Simulation summary

DFT-LDA run on PbO (P4/nmm, tetragonal) finished: C44 = 5.56 GPa, isotropic Poisson ratio (VRH) = 0.300
PET-OMat-S (machine-learned potential) run on HfCoCu₂Se₄ (I4̄2m, tetragonal) finished: C44 = 16.93 GPa, isotropic Poisson ratio (VRH) = 0.404, longitudinal sound velocity v_l (polycrystalline) = 3.692 km/s, transverse acoustic velocity v_T in polycrystalline form = 1.482 km/s, Debye temperature (elastic) = 176.0 K
PET-OMAD-S (machine-learned potential) run on LuYP (P4/nmm, tetragonal) finished: C44 = 54.70 GPa, isotropic Poisson ratio (VRH) = 0.216, longitudinal sound velocity v_l (polycrystalline) = 4.504 km/s, transverse acoustic velocity v_T in polycrystalline form = 2.712 km/s, Debye temperature (elastic) = 321.0 K
SevenNet-l3i5 (machine-learned potential) run on Mo₂CrC₂ (R3̄m, rhombohedral) finished: C44 = 105.3 GPa, isotropic Poisson ratio (VRH) = 0.365, longitudinal sound velocity v_l (polycrystalline) = 7.285 km/s, transverse acoustic velocity v_T in polycrystalline form = 3.360 km/s, Debye temperature (elastic) = 504.2 K